PBE+D4 gives silicon incorporated on the aluminum sublattice in AgAl (#187) (doped with 8.33% silicon and biaxially strained by -0.8% in the (0001) plane) a N(E) within ~0.4 eV of E_F of 0.272 states/eV per atom.
LDA gives the (0001) face of alpha-elemental bismuth (15.5 Å thick film) (remark: doubtful: it includes the strain energy of another functional's geometry) a surface formation energy of 0.32 J/m2. Measurements on Bi (phase not stated) find a mean surface energy of 0.55 J/m² (523 K, approximate value).
vdW-DF-cx gives Hf substituting for Nb (site 1 of 2) in Ta2Nb2AsP3 (C2) (12.5% Hf) a N(E) within ~0.4 eV of E_F of 0.261 states/eV per atom.
PBE predicts that Ti2ReRu (#225) has a N(E) within ~0.4 eV of E_F of 0.650 states/eV per atom.
PW91 gives the (010) face of Ga2AlAs3 (#44) (12.2 Å thick film) an ionization potential (IP) of 5.03 eV.
mBJ predicts that a neutral native lithium interstitial in NaLiNb2O6 (#146) (supercell size: 40 atoms) has a calculated largest energy gap near the Fermi level of 3.382 eV and a calculated E_gap (HOMO-LUMO) of 0.000 eV.
PBEsol gives the (110) face of SnSeS (#74) (13.3 Å thick film) a surface formation energy of 0.34 J/m2.
r²SCAN predicts that neutral antisite selenium on the antimony sublattice in a sheet of ScSbSeTe2 (supercell size: 35 atoms) has a vertical height h between the lowest and highest atoms of 7.148 Å, a mean outward relaxation of the nearest neighbours around the defect of 0.264 Å and a maximum displacement of a host atom from its unrelaxed position of 0.265 Å.
HSE06@PBE gives the (11-20) face of PbSnSeTe (#160) (8.8 Å thick film) an ionization potential (IP) of 4.80 eV.
SevenNet-l3i5 (machine-learned potential) predicts that the (110) face of half-Heusler ScAuSn (#216) (20.7 Å thick film) has a surface formation energy of 0.79 J/m2.
PBEsol gives the (0001) face of α-quartz silicon dioxide (#154) (5.5 Å thick film) an ionization potential (IP) of 8.27 eV. Experimentally, SiO2 (amorphous) has an ionisation energy of 9.4 eV.
MACE-MPA-0 (machine-learned potential) predicts that Li8Cd4Sn3Pd (#221) has a ΔE_mix vs. Fm-3m Li2CdPd and Fm-3m Li2CdSn of 5.000 meV per atom.
HSE06 predicts that the (11-20) face of CdZnO2 (#160) (5.1 Å thick film) has an ionization potential (IP) of 6.54 eV.
PBE+D3(BJ) gives Hf2TiSe3Te3 (#8) an a-axis length of 14.25 Å, a b of 3.709 Å, a lattice parameter c of 9.011 Å, a D_calc of 7.458 g cm⁻³, an average distance from each atom to its closest neighbor of 2.677 Å and a conventional-cell β of 106.6 degrees.
PBEsol gives a (110)-cut slab of CoTi (approximately 12 Å thick, with Al on the outermost Ti sites) a calculated energy band gap of 0.00 eV.
PBE predicts that neutral interstitial hydrogen in SnSi3Ge4 (#38) (32-atom supercell, elemental reference states) has a formation enthalpy of 1.17 eV.
HSE06 gives a sheet of VReSe4 a CBM depth below vacuum of 4.04 eV.
vdW-DF-cx gives the (001) surface of rock-salt LuBi (Fm-3m) (9.2 Å film) a vacuum work function of 3.67 eV.
rev-vdW-DF2 gives α-SnSe (Pnma) an electron effective mass m* of 0.14 m_0.
PBEsol predicts that rhombohedral LN (#161) has a low-frequency dielectric constant of 38.4. In experiments on LiNbO3 (R3c), the static permittivity is 28 (single crystal, along polar axis).
PBEsol predicts that Sn3GeSi2N8 (#6) has an a-axis length of 8.233 Å, a b of 3.176 Å and a lattice parameter c of 8.263 Å.
LDA predicts that manganese(II) metavanadate (MnV2O6) (#12) has a largest on-site spin moment of 4.360 μ_B.
r²SCAN predicts that the (100) surface of RuPt (Pmn21) (6.8 Å film) has a surface formation energy of 2.62 J/m2.
PBEsol predicts that AlInGa4P3As3 (#1) has a bulk modulus of 74 GPa.